- Nb2CoSi2 (C2/m, #12): r²SCAN mean energy of a set of vacancies 1.94 eV
- pyrite-type platinum dibismuthide: r²SCAN+rVV10 mean energy of a set of vacancies 1.94 eV
- La6AgSb5 (C2/m, #12): r²SCAN mean energy of a set of vacancies 2.27 eV
- SrLa2Bi3 (P-3m1, #164): r²SCAN+rVV10 mean energy of a set of vacancies 2.16 eV
- Ta2PtAl3 (P63/mmc, #194): r²SCAN mean energy of a set of vacancies 2.55 eV
- nickel beryllide (Pm-3m, #221): r²SCAN mean energy of a set of vacancies 1.18 eV
- V4Os (P42/m): r²SCAN mean energy of a set of vacancies 3.14 eV
- Ca2BeAl2Si3 (P3m1, #156): r²SCAN mean energy of a set of vacancies 1.88 eV
- Mn3Fe3Si2 (R3m): r²SCAN mean energy of a set of vacancies 0.67 eV
- ZrMnAl (Cmcm, #63): r²SCAN mean energy of a set of vacancies 2.38 eV
- La2MgSi2 (Cmmm, #65): r²SCAN mean energy of a set of vacancies 1.83 eV
- ScTiNiSi2 (C2/m, #12): r²SCAN mean energy of a set of vacancies 2.26 eV